Computed values

- tetragonal LaIr2Be2 (I4/mmm): r²SCAN volume 16.7 Å³ per atom
- CdIn2Se4 (I-42m): r²SCAN volume 29.2 Å³ per atom